Simulation summary

r2SCAN+rVV10 predicts that F-43m InAs(100) on F-43m AlSb(100), fit 2 (remark: this method missed its lab check) has a conduction band offset ΔE_c (positive if lower in AlSb) of -1.43 eV. In the lab, the interface of AlSb with InAs shows a conduction band offset of 1.36 eV (in size, 298 K).
DFT (r2SCAN) gives Mg in place of Ga at the interface of Pd(001) on GaN(0001) (1.42×10¹⁴ per cm²) (remark: a lone dopant may differ; an idealized interface; this method failed its lab check on Si and Ge) a Schottky barrier height change for electrons relative to the clean interface of 0.14 eV.
DFT (r2SCAN) gives MoAl5 on Si(111) a γ_int of 1.20 J/m2.
r2SCAN+rVV10 gives a La(001)/YB2(10−11) stack an ideal work of separation of 2.23 J/m2, a metal–substrate work of adhesion W_a (not exceeding 2σ_metal) of 1.68 J/m2, an equilibrium wetting angle θ_eq of 0 ° and a vertical distance across the interface of 2.36 Å.
r2SCAN+rVV10 with HSE06 band edges predicts that tetragonal HgCdTe2(001) [zincblende (100)] on a tetragonal Ba2PbO4(001) substrate has a valence band offset ΔE_v (positive if lower in Ba2PbO4) of 1.07 eV and a conduction band offset ΔE_c (positive if lower in Ba2PbO4) of -0.91 eV.
DFT (r2SCAN) predicts that Y3Ge5 on ZnO(0001) has a γ_int of -4.42 J/m2.
r2SCAN+rVV10 gives the RuAl(110)/1L-ZrS3 junction (remark: the sheet didn't stay whole) an ideal work of separation (unrelaxed) of 2.975 J/m2, an out-of-plane spacing between the 2D layer and the electrode of 1.993 Å, a work function Φ of the contact of 4.837 eV and a change in E_vac after adding the 2D layer of 0.228 eV.
HSE06 with r2SCAN's spin-orbit shift predicts that ZrSeS/MoTeS bilayer has a calculated band gap E_g of MoTeS of 1.490 eV and a calculated band gap E_g of ZrSeS of 1.376 eV.
r2SCAN+rVV10 with HSE06 band edges predicts that Pm-3m ThRh3(111) on P63/m Si3N4(10-10) (remark: this method failed a lab check: a barrier's change between two metals on one substrate) has an electron injection barrier of 3.84 eV and a hole injection barrier of 1.95 eV.
r2SCAN+rVV10 with HSE06 band edges predicts that Mo0.25W0.75Te2/SnS bilayer (remark: this method failed a lab check: barrier for holes) has a valence band offset ΔE_v (positive if lower in Mo0.25W0.75Te2) of -0.255 eV.
hybrid DFT (HSE06) predicts that nickel impurity on the Ti site at the C49 TiSi2(131)/Si(111) interface (1.3 x 10^14 cm^-2) (remark: another sort of site lies lower; a nearly equal site gives another shift; an idealized interface; the same calculation in r2SCAN failed its lab check) has an energy of the interstitial configuration at the interface, measured from the primary interface site of -0.72 eV, a substitutional site energy on the Ti site in the first atomic layer of C49-TiSi2, relative to the main interface site of 0.00 eV and a segregation-profile energy at the Ti site in the bulk-like region of C49-TiSi2, zero at the main interface site of 1.27 eV.
DFT (r2SCAN) gives NiZn on SiGe(001) a γ_int of 0.65 J/m2.